Simulation summary

4H-silicon carbide, complex of B substituting for C and Ge substituting for Si (B_C–Ge_Si), 4H polytype, charge +1, spin 1, on the hexagonal site of Si and the quasi-cubic site of C, about C1 symmetry, nucleus: C with 4 Si at 1.89 to 1.90 Å, 3.04 Å from the atom with the most spin by PBEsol on HSE06 geometries (remark: the ground state is unsure) => isotropic ¹³C hyperfine coupling a 4.83 MHz, axial ¹³C hyperfine coupling b (A∥ = a + 2b) 4.54 MHz, net spin on the atom (in its Voronoi cell) 0.100 electrons
cubic diamond (carbon), complex of substitutional Ge and substitutional Mg (Ge_C–Mg_C), charge +1, spin 1/2, about Cs symmetry, nucleus: C with 3 C at 1.47 to 1.64 Å, 1 Mg at 1.83 Å and 1 Ge at 2.35 Å, 3.01 Å from the atom with the most spin, mean of 2 alike by DD-PBE0 on HSE06 geometries => isotropic ¹³C hyperfine coupling a 7.99 MHz, axial ¹³C hyperfine coupling b (A∥ = a + 2b) 6.34 MHz, net spin on the atom (in its Voronoi cell) 0.049 electrons